{"formula": "an O dangling bond (backed by one Al and one H) with added H near the interface of amorphous Al2O3 on monolayer WSe2", "case": "1.9 Å into the amorphous Al2O3 from interface 2", "xc": "HISS", "remark": "one site in one model; includes a wider rearrangement of the stack; a lower structure may be missing; not checked against measurements", "ΔEb (positive if bound) vs. a free H atom, EF = Ev of monolayer WSe2 [eV]": 3.90, "binding energy of H relative to the free atom (positive = bound), Fermi energy at the gap centre of monolayer WSe2 [eV]": 2.99, "energy to remove the bound H as a free atom, with EF at the CBM of monolayer WSe2 [eV]": 2.08}
{"formula": "B at the C site with added H near the interface between SiO2 and 4H-SiC(11-20)", "case": "interface 1, 2.2 Å inside the 4H-SiC", "xc": "HISS", "remark": "one site in one model; not checked against measurements", "Eb(H) at constant q = -1 (vs. free H atom, Eb > 0 means bound) [eV]": 1.02, "Eb vs. free H atom (EF = Ev + Eg/2 in 4H-SiC, > 0 if bound) [eV]": 2.72, "H binding energy Eb (free-atom reference, positive if bound, EF at the 4H-SiC CBM) [eV]": 1.02}